Calculated properties

1. glassy Si0.8Al0.2O1.9: r2SCAN+rVV10 (remark: a learned potential made the glass) ρ 2.306 g/cm3, E 72.5 GPa, mean coordination of the cations 4.06, mean bond length ⟨d⟩ 1.650 angstrom, energy of formation -3.00 eV/atom
2. glassy Zr0.8Bi0.2O1.9: r2SCAN+rVV10 (remark: a learned potential made the glass) ρ 6.266 g/cm3, E 117 GPa, mean coordination of the cations 6.32, mean bond length ⟨d⟩ 2.165 angstrom, energy of formation -3.25 eV/atom
3. glassy Si0.56B0.27Na0.17O1.61: r2SCAN with HSE06's shift (remark: a learned potential made the glass) computed Tauc-plot optical bandgap 6.93 eV, real part of the refractive index at 633 nm 1.462
4. glassy Hf0.5Lu0.39Si0.11O1.805: r2SCAN+rVV10 (remark: a learned potential made the glass) ρ 8.681 g/cm3, E 132 GPa, mean coordination of the cations 6.09, mean bond length ⟨d⟩ 2.133 angstrom, energy of formation -3.67 eV/atom
5. glassy As18Sb33Se49: r2SCAN with HSE06's shift (remark: a learned potential made the glass; this method failed a lab check: Tauc gap, between like materials) computed Tauc-plot optical bandgap 1.11 eV
6. amorphous Si71B29 oxide: r2SCAN with HSE06's shift (remark: a learned potential made the glass) computed Tauc-plot optical bandgap 8.21 eV, real part of the refractive index at 633 nm 1.457
7. amorphous Si55Al45 oxynitride with 48% N: r2SCAN with HSE06's shift (remark: a learned potential made the glass) computed Tauc-plot optical bandgap 5.07 eV, real part of the refractive index at 633 nm 1.828
8. a-SiB₄.₃₇₅C₇.₁₂₅ (mass density 2.946 g cm⁻³): r2SCAN+rVV10 (remark: a learned potential made the glass) E 444 GPa, mean bond length ⟨d⟩ 1.652 angstrom, energy of formation 0.435 eV/atom, mean normal stress (positive in compression) 15 GPa
9. glassy Si0.63Mg0.37O1.63: r2SCAN with HSE06's shift (remark: a learned potential made the glass) computed Tauc-plot optical bandgap 6.15 eV, real part of the refractive index at 633 nm 1.555
10. glassy Ti0.83Al0.17O1.915: r2SCAN with HSE06's shift (remark: a learned potential made the glass) computed Tauc-plot optical bandgap 4.11 eV, real part of the refractive index at 633 nm 2.330
11. glassy B0.42Si0.33Y0.25O1.665: r2SCAN with HSE06's shift (remark: a learned potential made the glass) computed Tauc-plot optical bandgap 6.81 eV, real part of the refractive index at 633 nm 1.649
12. glassy Si0.6Ca0.31Zn0.09O1.6: r2SCAN+rVV10 (remark: a learned potential made the glass) ρ 2.815 g/cm3, E 69.7 GPa, mean coordination of the cations 4.63, mean bond length ⟨d⟩ 1.952 angstrom, energy of formation -3.01 eV/atom